First-principles data

In₆PAs₅ in C222, +2% equibiaxial strain in (100) by DFT-r2SCAN → volume 29 Å^3/atom
KCN in Pmmn by DFT-HSE06 → volume 23 Å^3/atom
intermetallic TaMo₃ in Immm, -2% strain applied along the [001] axis by EAM (force field) → volume 16 Å^3/atom
Mg3Cd2ZnTe6 in P-4m2, +1.5% uniaxial strain along [001] by DFT-r2SCAN → volume 33 Å^3/atom